## PbMg₂ZnSeTe₃ in Amm2, orthorhombic
DFT (PBEsol) results
bulk modulus: 44 GPa

## InGeTe₃ in P3̄1m, trigonal
rVV10 results
bulk modulus: 27 GPa

## Cs₂SnCl₃I in I4mm, tetragonal
DFT-LDA results
bulk modulus: 20 GPa

## RbTlTe in R3m, rhombohedral
DFT (PBEsol) results
bulk modulus: 14 GPa

## Ca2GeSiN4 in I-4
PET-OMAD-S+D3(BJ) (machine-learned potential) results
bulk modulus: 134 GPa

## BaAg₂SnO₄ in I222, orthorhombic
DFT (PBEsol) results
bulk modulus: 72 GPa

## LuPdSi in P63/mmc
PET-MAD-S 1.6 (machine-learned potential) results
bulk modulus: 102 GPa

## CaYbCo4Ge4 in Cmmm
DFT (PBEsol) results
remark: doubtful: it relaxed to a cell whose proportions differ from the given one's by over 8%
bulk modulus: 118 GPa

## PdIn₂ in Fm3̄m, cubic
BEEF-vdW results
bulk modulus: 60 GPa

## Rh₂Cd₃In in Fmmm, orthorhombic
DFT (PBEsol) results
bulk modulus: 107 GPa

## TiNiPt₃ in Cm, monoclinic
SevenNet-l3i5 (machine-learned potential) results
bulk modulus: 219 GPa

## NaCa3Zn2 in P4mm
DFT (PBEsol) results
bulk modulus: 21 GPa

## CaAgZn2 in R-3m
DFT (PBEsol) results
bulk modulus: 47 GPa

## YVSe4 in I41/amd
DFT (PBEsol) results
bulk modulus: 51 GPa

## Ca₂Zn₄Al₃Ga in C222, orthorhombic
PET-OMAD-S (machine-learned potential) results
bulk modulus: 63 GPa

## Au₂WS₄ in I4̄2m, tetragonal
DFT-LDA results
bulk modulus: 42 GPa

## Sn₃Si₁₁ in I4̄m2, tetragonal
PET-OMat-S (machine-learned potential) results
bulk modulus: 72 GPa

## InGa₅Te₄ in Cm, monoclinic
DFT (PBEsol) results
bulk modulus: 43 GPa

## Cd₄Zn₃S₆Se in R3m, rhombohedral
SevenNet-l3i5 (machine-learned potential) results
bulk modulus: 57 GPa

## SrTiF₆ in Fm3̄m, cubic
SevenNet-0 (machine-learned potential) results
bulk modulus: 50 GPa

## Hg2SnSiP4 in I-4
DFT (PBEsol) results
bulk modulus: 74 GPa

## CoAlSb in F4̄3m, cubic
SevenNet-l3i5 (machine-learned potential) results
bulk modulus: 120 GPa

## Cu₃TaSe₃Te in R3m, rhombohedral
PET-OMat-S (machine-learned potential) results
bulk modulus: 33 GPa

## Cd3Hg2SeTe4 in R3m
SevenNet-0 (machine-learned potential) results
bulk modulus: 35 GPa

## Cd₃SnS₃Se in R3m, rhombohedral
r2SCAN meta-GGA results
bulk modulus: 73 GPa

## ZnYSn2 in I4/mmm
PET-OMat-S (machine-learned potential) results
bulk modulus: 60 GPa

## Cu₂HgGeSe₂Te₂ in Fmm2, orthorhombic
PET-OMAD-S (machine-learned potential) results
bulk modulus: 56 GPa

## Cu₂HgGeTeS₂Se in Cm, monoclinic
PET-MAD-S 1.6 (machine-learned potential) results
bulk modulus: 59 GPa

## CaLa₂GeO in P4/mmm, tetragonal
SevenNet-l3i5 (machine-learned potential) results
bulk modulus: 60 GPa

## BaAgCuSi in R3m
PET-MAD-S 1.6 (machine-learned potential) results
bulk modulus: 53 GPa

## NaCuF₂ in R3̄m, rhombohedral
DFT (PBEsol) results
bulk modulus: 38 GPa

## NbP₂ in C2/m, monoclinic
r2SCAN meta-GGA results
bulk modulus: 161 GPa